DFT results

Bi at the Σ5 symmetric tilt grain boundary on the (310) plane with [001] tilt axis in fcc Au, area per solute atom of 0.54 nm² by RPBE (remark: the same calculation in r2SCAN missed its lab check) -> solute segregation energy to the lowest-energy site from a substitutional site in bulk Au (negative if bound) -0.76 eV